First-principles data

TiTaMo₄ [Cmmm, No. 65], neutral V(Mo) (site 2 of 2), 36 atoms/cell
functional: SOGGA
density of states within about 0.4 eV of the Fermi level: 0.741 states/eV per atom

V₄Pd (100) surface [Fmmm, No. 69], 6.1-Å-thick slab
functional: WC
density of states within about 0.2 eV of the Fermi level: 1.100 states/eV per atom
spin polarisation near the Fermi level: 12.25 %
largest spin moment on one atom: 1.618 μB

MoCo₂, (001) slab, approximately 8 Å in thickness, {0001}-oriented in the parent hexagonal frame, aluminum in place of the outermost cobalt
functional: HISS
density of states within about 0.2 eV of the Fermi level: 0.378 states/eV per atom
spin polarisation near the Fermi level: -16.29 %
largest spin moment on one atom: 1.905 μB

NbRhCo₄ [F4̄3m, No. 216]
functional: HSE06
remark: doubtful: the cells may be in different spin or electronic states, so their differences needn't come from the stated change
density of states within about 0.4 eV of the Fermi level: 0.474 states/eV per atom
spin polarisation near the Fermi level: -47.69 %
largest spin moment on one atom: 2.138 μB

ZnTa2O6 [Imm2]
functional: r²SCAN
remark: doubtful
hole mass (harmonic mean over directions): 1.616 m_e

Sc₂IrAl [Fm3̄m, No. 225], neutral V(Ir), 32 atoms/cell
functional: r²SCAN+SOC
density of states within about 0.4 eV of the Fermi level: 0.426 states/eV per atom

MnAsSeS3 [P-1]
functional: PBEsol+DMFT
calculated band gap: 0.00 eV

Mg₈Bi (100) surface [I4/mmm, No. 139], 9.7-Å-thick slab
functional: r²SCAN+D3(BJ)
calculated band gap: 0.00 eV